otherwise hydrogen-covered silicon (110) surface, reaction Ge2H6(g) → Ge2H5* + H* (dissociative adsorption) at two bonded surface atoms (bare Si and bare Si), 1.25 nm² cell by HSE06-D3(BJ)//r2SCAN+rVV10 with a CCSD(T) cluster correction (remark: not checked against measurements; other bonds change too; the product isn't quite the equation's) → overall reaction energy, from the separated reactants to the product -1.40 eV
the reaction SiClI2* → SiClI* + I* on Si-terminated CoSi2(111) by optB88-vdW//rev-vdW-DF2 (remark: not checked against measurements) → reaction energy E_rxn, non-interacting separate adsorbates -0.35 eV
a-SiO₂ with 4.1 OH/nm², reaction O-H* + (O)2SiHCl* → (O)3SiH* + HCl (later ligand exchange; following O-H* + SiHCl3 → O-SiHCl2* + HCl and then O-H* + O-SiHCl2* → (O)2SiHCl* + HCl; the grafted Si is bonded to two O of the surface), 1.45 nm² cell by r2SCAN+rVV10 (remark: not checked against measurements; one patch of a glass that a learned potential made) → overall reaction energy to separated products, best site found 1.16 eV
W(110) with 8.0 F/nm² on the terrace, etch step *WF4 + *F → WF5(g) (the W is an adatom, and takes F from the terrace), 1.13 nm² cell by RPBE//r2SCAN+rVV10 (remark: not checked against measurements) → energy change of the surface reaction up to the adsorbed products, without desorption 0.60 eV
the reaction Al(CH3CH(CH2)CH3)2(N(CH3)2)* → Al(CH3CH(CH2)CH3)(N(CH3)2)* + CH3CH(CH2)CH3* on Al/Sc-terminated Al3Sc(111) by rev-vdW-DF2 (remark: this method puts whole depositions too far uphill) → reaction energy E_rxn, non-interacting separate adsorbates -0.14 eV
the reaction H2O* → OH* + H* on Mo(110) by RPBE//rev-vdW-DF2 (remark: not checked against measurements) → reaction energy E_rxn, non-interacting separate adsorbates -1.17 eV
the reaction Al(CH2CHCH2)I2* → AlI2* + CH2CHCH2* on Al/Ir-terminated IrAl(110) by rev-vdW-DF2 (remark: this method puts whole depositions too far uphill) → reaction energy E_rxn, non-interacting separate adsorbates -0.02 eV
bond scission of adsorbed CHCC(C)CHCHC that gives CCHCHC(C)CC* and H* on iridium (211) by rev-vdW-DF2 (remark: not checked against measurements) → reaction energy E_rxn, non-interacting separate adsorbates 0.03 eV
W native oxide, modeled as a-WO₃ with 4.1 OH/nm², reaction Mo(CO)6 → Mo(CO)5* + CO, 1.46 nm² cell by optB88-vdW//r2SCAN+rVV10 (remark: not checked against measurements; one patch of a glass that a learned potential made) → reaction energy from the separated reactants to the adsorbed products 0.09 eV, ΔE_r for non-interacting reactants going to non-interacting products 0.40 eV, by-product desorption energy 0.31 eV
amorphous Al2O3 with 7.2 OH per nm², reaction SiH2Cl2 → SiH2Cl* + Cl*, 1.11 nm² cell by optB88-vdW//r2SCAN+rVV10 (remark: not checked against measurements; a product has no bond to the surface, and might desorb; one patch of a glass that a learned potential made; other bonds change too; the slab has a lower form) → reaction energy from the separated reactants to the adsorbed products -0.88 eV
AlN(0001), with NH2 on three in four of the top Al atoms and NH3 on the rest, reaction N-H* + SiMe3(NMe2) → N-SiMe3* + HNMe2 (SiMe3(NMe2) = (dimethylamino)trimethylsilane), 1.00 nm² cell by r2SCAN+rVV10 (remark: not checked against measurements; the polar slab has an unscreened field) → reaction energy from the separated reactants to the adsorbed products 0.20 eV, ΔE_r for non-interacting reactants going to non-interacting products 0.66 eV, by-product desorption energy 0.46 eV
the reaction SiCH3* + H* → CH4* + Si* on Ru(0001) by rev-vdW-DF2 (remark: not checked against measurements) → reaction energy E_rxn, non-interacting separate adsorbates 0.81 eV
reaction TiI4* + Si* → TiI3* + SiI* on Si-terminated C49-TiSi2(021) (axes a < c < b) by rev-vdW-DF2 (remark: this method puts whole depositions too far uphill; the surface itself rearranges) → reaction energy E_rxn, non-interacting separate adsorbates -0.37 eV
elementary step H₂* → 2H* on Rh(111) with an O precoverage of 11.9 × 10¹⁴ atoms/cm², 1.01 nm² cell by rev-vdW-DF2 (remark: not checked against measurements) → reaction energy E_rxn, non-interacting separate adsorbates -0.13 eV
the reaction Co(iPr-dad)2* → Co(CH3CH(CH3)NCHCNCH(CH3)CH3)(iPr-dad)* + H* on Co/Si-terminated CoSi(100), iPr-dad: 1,4-diisopropyl-1,4-diazabutadiene by optB88-vdW//rev-vdW-DF2 (remark: this method puts whole depositions too far uphill; an adsorbed state has a lower form, perhaps behind a barrier) → reaction energy E_rxn, non-interacting separate adsorbates -1.91 eV
elementary step *SiN(CH₃)₂ + *H → *HN(CH₃)₂ + *Si on the Ni-terminated (100) surface of δ-phase Ni₂Si (b < a < c setting) by rev-vdW-DF2 (remark: not checked against measurements; the surface itself rearranges) → reaction energy E_rxn, non-interacting separate adsorbates -0.23 eV
surface reaction CH₂CCHCCH* → CHCCHCCH* + H* on the Si-terminated PtSi(011) surface (axes b < a < c) by RPBE//rev-vdW-DF2 (remark: not checked against measurements) → reaction energy E_rxn, non-interacting separate adsorbates 0.35 eV
the reaction CH3NCH2* → CH2NCH2* + H* on Al/Co-terminated CoAl(110) by RPBE//rev-vdW-DF2 (remark: not checked against measurements) → reaction energy E_rxn, non-interacting separate adsorbates 0.04 eV
the reaction Al(CH3CH(CH2)CH3)2F* → Al(CH3CH(CH2)CH3)F* + CH3CH(CH2)CH3* on Al-terminated Al3Ti(110) by optB88-vdW//rev-vdW-DF2 (remark: this method puts whole depositions too far uphill) → reaction energy E_rxn, non-interacting separate adsorbates -0.09 eV
bond scission in cyclo[CH(SiCl)CHCHCHCH]* giving (Cp)* and SiCl* on the Si-terminated (210) facet of TiSi (cell edges b < c < a) by optB88-vdW//rev-vdW-DF2 (remark: not checked against measurements) → reaction energy E_rxn, non-interacting separate adsorbates -0.22 eV
loss of one I atom from adsorbed AlI₃ to the surface, forming AlI₂* and I*, on Al-terminated CuAl₂(001) (θ phase) by rev-vdW-DF2 (remark: this method puts whole depositions too far uphill) → reaction energy E_rxn, non-interacting separate adsorbates -0.12 eV
SiN:H (Si-rich, amorphous, H content 13 at.%, model Si₅₂N₅₆H₁₆), reaction Si-H + H2O → Si-OH + H2 of one molecule with one Si-H bond, at one 1.49 Å bond picked as typical, with the attacked Si bonded to 1 H, 1 N and 2 Si, and the leaving H to 1 Si by PBE0-D3(BJ) on r2SCAN+rVV10 geometries (remark: the same calculation in r2SCAN+rVV10 missed its lab check on reaction energies; the glass is a bond-switching model) → ΔE_r (free gas + empty glass → reacted glass + free gaseous byproduct, < 0 if favorable) -0.88 eV
bare rutile TiO2(110), etch step HCl(g) → Cl (on 1 Ti) + H (on 1 O) (HCl splitting its H-Cl bond, starting over Ti and O), 1.15 nm² cell by HSE06-D3(BJ)//r2SCAN+rVV10 (remark: not checked against measurements; sensitive to the slab's thickness) → reaction energy ΔE_r from the isolated reactants to the product -1.61 eV
reaction CH* → C* + H* on Al-terminated γ-TiAl(110) by optB88-vdW//rev-vdW-DF2 (remark: not checked against measurements) → reaction energy E_rxn, non-interacting separate adsorbates -0.04 eV